DFT results

At the PBEsol on HSE06 geometries level, V_O-Na_Zn in wurtzite OZn in P6₃mc (charge 0, spin 1/2, about Cs symmetry, nucleus: Zn with 3 O at 1.93 Å, 3.36 Å from the atom with the most spin) (remark: this charge is never the stable one; the isotropic part lacks core polarization) shows an a_iso(⁶⁷Zn) of 60.5 MHz and an axial hyperfine parameter b(⁶⁷Zn) (where A∥ = a + 2b) of 4.89 MHz.

At the DD-PBE0 on HSE06 geometries level, Hf on Al's site next to Zn on Al's site in α-Al2O3 in R-3c (charge -1, spin 1/2, about C1 symmetry, nucleus: Zn with 6 O at 1.91 to 2.25 Å, part of the defect, 2.82 Å from the atom with the most spin) (remark: the isotropic part lacks core polarization) shows an a_iso(⁶⁷Zn) of 1.52 MHz and an axial hyperfine parameter b(⁶⁷Zn) (where A∥ = a + 2b) of 0.41 MHz.

At the DD-PBE0 on HSE06 geometries level, V_Al-Zn_Al in wurtzite AlN in P6₃mc (charge 0, spin 1, about Cs symmetry, nucleus: Zn with 4 N at 1.98 to 2.04 Å, part of the defect, 3.16 Å from the atom with the most spin) (remark: the ground state is unsure; may be spin-contaminated; the isotropic part lacks core polarization) shows an a_iso(⁶⁷Zn) of 10.1 MHz and an axial hyperfine parameter b(⁶⁷Zn) (where A∥ = a + 2b) of 1.12 MHz.

At the PBEsol on HSE06 geometries level, Zn_Ga-Mg_Ga in 3C-GaP (charge -1, spin 1/2, about Cs symmetry, nucleus: Zn with 4 P at 2.34 to 2.40 Å, part of the defect, 2.36 Å from the atom with the most spin) (remark: probably depends on the cell's size; the isotropic part lacks core polarization) shows an a_iso(⁶⁷Zn) of -6.05 MHz and an axial hyperfine parameter b(⁶⁷Zn) (where A∥ = a + 2b) of 2.49 MHz.

At the DD-PBE0 on HSE06 geometries level, the Zn_Si defect in zinc-blende GeSi in F-43m (an ordered alloy, charge -1, spin 1/2, about Cs symmetry, nucleus: Zn with 4 Ge at 2.38 to 2.50 Å, part of the defect, 2.5 Å from the atom with the most spin) (remark: probably depends on the cell's size; the isotropic part lacks core polarization) shows an a_iso(⁶⁷Zn) of -6.32 MHz and an axial hyperfine parameter b(⁶⁷Zn) (where A∥ = a + 2b) of 6.25 MHz.

According to DD-PBE0 on HSE06 geometries, the V_O defect in monoclinic indium gallium zinc oxide (InGaZnO₄) in P2/m (Ga and Zn ordered in rows, charge +1, spin 1/2, on the O site with 3 In and 1 Zn at a mean 2.12 Å, about Cs symmetry, nucleus: Zn with 4 O at 1.92 to 2.15 Å, 3.78 Å from the atom with the most spin) (remark: this charge is never the stable one; the isotropic part lacks core polarization) has an a_iso(⁶⁷Zn) of 12.4 MHz and an axial hyperfine parameter b(⁶⁷Zn) (where A∥ = a + 2b) of 2.21 MHz.

At the PBEsol on HSE06 geometries level, Zn_Si-Bi_Si in c-Si (charge 0, spin 1/2, about Cs symmetry, nucleus: Zn with 3 Si at 2.33 to 2.44 Å and 1 Bi at 2.66 Å, part of the defect, 2.44 Å from the atom with the most spin) (remark: probably depends on the cell's size; the isotropic part lacks core polarization) shows an a_iso(⁶⁷Zn) of -4.86 MHz and an axial hyperfine parameter b(⁶⁷Zn) (where A∥ = a + 2b) of 6.82 MHz.

At the r2SCAN on HSE06 geometries level, the Zn_Hf defect in hafnon (HfO₄Si) (charge -1, spin 1/2, about Cs symmetry, nucleus: Zn with 6 O at 2.06 to 2.26 Å, part of the defect, 2.7 Å from the atom with the most spin) (remark: this charge is never the stable one; the isotropic part lacks core polarization) shows an a_iso(⁶⁷Zn) of -4.86 MHz and an axial hyperfine parameter b(⁶⁷Zn) (where A∥ = a + 2b) of 0.90 MHz.